We ran r2SCAN molecular dynamics on the recoil ejection of Cl from the surface of aminated monoclinic HfO2(001), with 3.8 bridging NH2 and 3.8 bridging OH per nm², then modified (added HCl: 0.9 per nm²) (single trajectory, Cl bonded to 1 surface Hf atom and 0.25 Å lower than the highest atom, given 6.103 eV of kinetic energy along the outward normal, 1.06 nm² supercell, T = 0 K) and found that its atomic-sphere-projected spin magnetic moment of the chlorine at 8.8 fs into the trajectory is 0.00 μB, its atomic-sphere-projected spin magnetic moment of the chlorine at 19.3 fs into the trajectory is 0.00 μB, its atomic-sphere-projected spin magnetic moment of the chlorine at 28.3 fs into the trajectory is 0.00 μB, its atomic-sphere-projected spin magnetic moment of the chlorine at 38.8 fs into the trajectory is 0.00 μB and its atomic-sphere-projected spin magnetic moment of the chlorine at 50.8 fs into the trajectory is 0.00 μB. We ran r2SCAN molecular dynamics on the recoil ejection of Cl from the surface of hydroxylated α-Al2O3(0001), with 15.3 bridging OH per nm², then modified (added HCl: 0.7 per nm²) (kick along the outward normal to the Cl atom, which has no covalent bonds to the surface and is outermost, 1.37 nm² cell at 0 K, one trajectory after a recoil of 6.084 eV) and found that its atomic-sphere-projected spin magnetic moment of the chlorine at 10.3 fs into the trajectory is 0.00 μB, its atomic-sphere-projected spin magnetic moment of the chlorine at 19.3 fs into the trajectory is 0.00 μB, its atomic-sphere-projected spin magnetic moment of the chlorine at 28.3 fs into the trajectory is 0.00 μB, its atomic-sphere-projected spin magnetic moment of the chlorine at 38.8 fs into the trajectory is 0.00 μB and its atomic-sphere-projected spin magnetic moment of the chlorine at 50.8 fs into the trajectory is 0.00 μB.